We ran GGA-PBEsol on NbAgCo4 (F-43m, cubic) and found that its density is 9.923 g cm⁻³, its average nearest-neighbour interatomic distance is 2.480 Å, its cell length a is 6.636 Å and its average Ag-site bond length (16 nearest neighbors) is 2.781 Å.